Computed values

compound; space group; method; result
CeNiRhSi₂; P4/nmm; r2SCAN; "nearest neighbours (Ni–Si) 2.34 Å; nearest neighbours (Rh–Si) 2.42 Å; nearest neighbours (Ce–Si) 3.08 Å"
Fe6Si5; C2/m; r2SCAN; "nearest neighbours (Fe–Fe) 2.28 Å; nearest neighbours (Fe–Si) 2.31 Å"
Br₆CeSn; C2/m; r2SCAN+SOC; "valence spin splitting 0.00 meV; valence spin splitting coefficient α 0.00 eV Å; conduction spin splitting 0.00 meV; conduction spin splitting coefficient α 0.00 eV Å"
BiLa₃Pt₈; R3m; r2SCAN; "permittivity at 633 nm (ε1) 7.6; permittivity at 633 nm (ε2) 24"
Fe₂I₈KPd; P1̄; r2SCAN+U+rVV10; formation energy -0.5 eV/atom
Ca₃N₆Pu₂Sr; C2/m; r2SCAN; magnetisation 0.38 T
VMoCo6; P4/mmm; r2SCAN; "unscreened plasma energy of free electrons 3.60 eV; lowest plasmon 13.45 eV; plasmonic quality −ε1/ε2 at 633 nm 0.08; sunlight absorbed by an opaque piece 31 %; daylight through a 10 nm film 8 %; width of hyperbolic range 0.00 eV"
cesium manganese bromide (CsMnBr₃); R3̄m; r2SCAN+U+rVV10; hole mass (in the ab plane) 3.1 m_e